Simulation summary

monoclinic AuSe₂Br (Cm) was studied in r2SCAN+rVV10, where its field gradient Vzz (Au) equals 18.8 ×10²¹ V/m², its field gradient's asymmetry (Au) equals 0.40, its quadrupole coupling size (Au) equals 249 MHz and its highest NQR line (Au) equals 128 MHz.

Within DFT (r2SCAN), monoclinic Rb₂AgHg (P2₁/m) is found to have a field gradient Vzz (Hg) of 19.2 ×10²¹ V/m², a field gradient's asymmetry (Hg) of 0.95, a quadrupole coupling size (Hg) of 180 MHz and a highest NQR line (Hg) of 103 MHz.